Calculated properties

* bare θ-TaN(0001), ending in Ta, surface Ta atom (bonded to H and 3 N; level with the adsorbate-free surface's top heavy atom; one of 2 alike) beside reacted EtSH (split into C2H5 (on Ta), S (on Ta) and H (on Ta)), coverage 1.12 per nm²: PBEsol ΔSCF on r²SCAN+rVV10 geometries (remark: its lab check passed, but had no case like this; the surface is metastable, as it has a lower form; its calibration, in a metal, may not carry over; other products may be lower) Ta 4f7/2 BE (vs. E_F, one-point calibration to experiment) 22.65 eV
* the reaction N2H4* → 2 NH2* on Ir(111) precovered with 2.5 Me-amd per nm², 1.61 nm² cell, Me-amd: N,N'-dimethylacetamidinate: r²SCAN+rVV10//rev-vdW-DF2 (remark: the same calculation in rev-vdW-DF2 missed its lab check on clean surfaces' barriers; any barrier to entering the layer is left out) E_a,app (from the gas-phase reactant) -1.09 eV
* cubic diamond (C), substitutional Ba impurity (Ba(C)), net charge: +2, number of unpaired electrons: 2: r2SCAN distance of the barium atom from its nominal lattice position 0.02 Å
* the aqueous cleavage of the Si-Si bond of SiF3-SiH2F (a cluster model of silicon) by HF, 3 further explicit waters, etchant at 1 mol/L, an alternative to the lowest path found, associative path: DLPNO-CCSD(T)/CBS//B3LYP-D4 plus ωB97M-V/SMD solvation (remark: this method missed its lab check) Gibbs free energy barrier at 25 °C (largest rise from the reactants or any preceding minimum) 122.0 kJ/mol
* monoclinic HfO2(-111), initially bare, with O replaced by 2 Cl at 0.8 per nm², recoil ejection of HfCl2 from the surface, collective outward surface-normal recoil of 17.1 eV on HfCl2 with its co-shared ligands, 5 Hf-O and 3 Cl-Hf substrate bonds, Hf 1.77 Å below the highest atom, 1.31 nm² cell, 0 K, one trajectory, ejecta = kicked atoms and ligands that came along, less those that separated: r²SCAN molecular dynamics (remark: may be off, as the trajectory didn't conserve energy well) normal-component kinetic energy of the leaving fragment at 15.32 fs 14.81 eV, normal-component kinetic energy of the leaving fragment at 31.73 fs 11.21 eV, normal-component kinetic energy of the leaving fragment at 49.63 fs 8.38 eV, normal-component kinetic energy of the leaving fragment at 70.63 fs 6.35 eV, normal-component kinetic energy of the leaving fragment at 94.74 fs 4.32 eV, normal-component kinetic energy of the leaving fragment at 125.02 fs 2.52 eV
* monoclinic ZrO2 (P2_1/c), Si-Si pair (Si(Zr)–Si(Zr)), charge +1, spin 1/2, about C1 symmetry, nucleus: O with 2 Si at 1.66 to 1.88 Å and 1 Zr at 2.37 Å, 4.26 Å from the atom with the most spin: PBEsol on HSE06 geometries (remark: the sign means little, as η is near 1) ¹⁷O NQCC -3.90 MHz
* theta-Al2O3, Mg at the Al position (Mg(Al)), charge +1, spin 1, on the Al site with 6 O at a mean 1.93 Å, about Cs symmetry: r²SCAN on HSE06 geometries total spin population on the Al atoms -0.04 electrons, total spin population on the Mg atoms -0.01 electrons, total spin population on the O atoms 2.05 electrons
* non-crystalline In–Ga–Zn oxide with [In]:[Ga]:[Zn] = 1:2:1, O atom (bonded to 1 In and 2 Ga; 3.76 Å from the defect) at interstitial H (charge +1; as a hydroxyl; nearest metals Ga at 2.5 Å, In at 2.7 Å, In at 3.0 Å, Zn at 3.0 Å and Ga at 3.1 Å): LAK on r²SCAN geometries (remark: such values missed their lab check; a learned potential made the glass) nuclear quadrupole coupling constant C_Q of ¹⁷O 4.85 MHz